Computed values

At the transition-state theory on ωB97M-V//r²SCAN+rVV10 level, the reaction O-Hf(C5H5)(NMe2)2* + H2S → O-Hf(C5H5)(NMe2)(SH)* + HNMe2 (co-reactant's ligand exchange; following O-H* + HfCp(NMe2)3 → O-Hf(C5H5)(NMe2)2* + HNMe2; the grafted Hf is bonded to one O of the surface) on α-cristobalite SiO2(101) with 4.9 single silanols per nm² (1.63 nm² cell) (remark: r2SCAN+rVV10 missed its lab check on barriers; a lower path may exist) shows a decadic logarithm of the rate per available site in 1/s, from the gas phase over the barrier, at 1 Torr and 100 °C of -2.0, a decadic logarithm of the rate per available site in 1/s, from the gas phase over the barrier, at 1 Torr and 200 °C of -1.0, a decadic logarithm of the rate per available site in 1/s, from the gas phase over the barrier, at 1 Torr and 300 °C of -0.3, a decadic logarithm of the rate per available site in 1/s, from the gas phase over the barrier, at 1 Torr and 400 °C of 0.2, a lg(k/s⁻¹), adsorbed state → TS, at 100 °C of 3.5 and a lg(k/s⁻¹), adsorbed state → TS, at 200 °C of 5.4.

According to transition-state theory on HSE06-D3(BJ)//r²SCAN+rVV10, the etch step (*Ge)2(*SiH)SiH + HCl(g) → (*Ge)2SiHCl + *SiH2 (HCl breaking the Si-Si dimer bond; Ge in place of two of the site's Si neighbours) on (2×1) Si(100) with H on every dimer atom, one each (simulation cell with a 1.18 nm² cross-section parallel to the surface) (remark: r2SCAN+rVV10 missed its lab check on barriers) has a log10 of the rate in s⁻¹ at which a free site reacts over the barrier with the gas at 1 Torr, 25 °C of -17.6, a log10 of the rate in s⁻¹ at which a free site reacts over the barrier with the gas at 1 Torr, 250 °C of -8.7, a log10 of the rate in s⁻¹ at which a free site reacts over the barrier with the gas at 1 Torr, 600 °C of -3.9, a log10 of the rate coefficient in s⁻¹ for crossing the activation barrier from the adsorbed state, 25 °C of -11.5 and a log10 of the rate coefficient in s⁻¹ for crossing the activation barrier from the adsorbed state, 250 °C of -1.7.

According to transition-state theory on r²SCAN+rVV10, the reaction NH3(g) → NH2* + H* (dissociative adsorption) at the two atoms of one dimer (bare Ge and bare Ge) on otherwise H-terminated Si(001)-(2×1) (cell cross-section 2.36 nm² parallel to the surface) (remark: this method missed its lab check on barriers) has a decadic logarithm of the rate per available site in 1/s, from the gas phase over the barrier, at 1 Torr and 400 °C of 2.5, a decadic logarithm of the rate per available site in 1/s, from the gas phase over the barrier, at 1 Torr and 600 °C of 2.5, a decadic logarithm of the rate per available site in 1/s, from the gas phase over the barrier, at 1 Torr and 800 °C of 2.5, a decadic logarithm of the rate per available site in 1/s, from the gas phase over the barrier, at 1 Torr and 1000 °C of 2.6, a lg(k/s⁻¹), adsorbed state → TS, at 400 °C of 4.4 and a lg(k/s⁻¹), adsorbed state → TS, at 600 °C of 6.2.

At the transition-state theory on HSE06-D3(BJ)//r²SCAN+rVV10 level, the etch step (*Ge)(*GeH)2GeH + HBr(g) → (*Ge)(*GeH)2GeBr + H2(g) (HBr replacing H) on H-terminated Ge(110) (one H per surface Ge atom) (computational cell spanning 1.36 nm² in the surface plane) (remark: r2SCAN+rVV10 missed its lab check on barriers) shows a log base 10 of the number of barrier crossings per second per open site from the gas at 25 °C and 1 Torr of -13.6, a log base 10 of the number of barrier crossings per second per open site from the gas at 250 °C and 1 Torr of -6.3, a log base 10 of the number of barrier crossings per second per open site from the gas at 600 °C and 1 Torr of -2.3, a log₁₀[k(25 °C)/s⁻¹] for reaction from the adsorbed complex of -7.4 and a log₁₀[k(250 °C)/s⁻¹] for reaction from the adsorbed complex of 1.2.